## SiMnSe4 (C2/m), +1% biaxial strain in the (100) plane
r2SCAN+rVV10 results
cell volume per atom: 21.5 Å³ per atom

## Cr5In2Ti (#115)
OFR2 results
cell volume per atom: 14.0 Å³ per atom

## In2MoNi12V (#139)
DFT (r2SCAN) results
ρ: 9.409 g/cc
mean nearest-neighbour distance: 2.491 angstrom
cell parameter a: 5.136 angstrom
c lattice constant: 14.46 angstrom
mean Mo-site bond distance (CN = 12): 2.518 angstrom

## In2KO2Tl (#8), external pressure of 2 GPa
DFT-PBEsol results
mean density of states in a window of roughly ±0.2 eV centred on EF: 0.126 states/eV per atom

## F6GeZr (#67)
DFT-PBEsol results
remark: doubtful
effective mass of electrons: 8.52 m_0

## Al3As4In3P2 (#8), external pressure of 2 GPa
GW (G0W0@r2SCAN) results
computed band-gap energy: 1.86 eV

## HfTaO4 (P-421m)
PET-OMat-S (machine-learned potential) results
cell volume per atom: 12.4 Å³ per atom

## ZnIn2PbAs4 (I-42m)
SG4 results
bulk modulus B: 56 GPa

## Mn5SeTe4 (#119)
MACE-MPA-0 (machine-learned potential) results
remark: not the ground state
elastic tensor component C44: 17.09 GPa
Hill-averaged Poisson ratio: 0.351
longitudinal sound speed in the polycrystalline material: 3.502 km s⁻¹
vt (polycrystal): 1.679 km s⁻¹
Debye temperature ΘD from the average sound velocity: 177.7 K

## S2Y (#12)
r2SCAN+D3(BJ) results
effective mass of electrons: 0.43 m_0

## W5Ge3 (I4/mcm), -2% biaxial strain in the (001) plane
MACE-MPA-0 (machine-learned potential) results
strain energy per atom: 20.17 meV atom⁻¹
average in-plane stress (tensile positive): -11.53 GPa

## In4Sc (#11)
HSEsol results
mean density of states in a window of roughly ±0.2 eV centred on EF: 0.382 states/eV per atom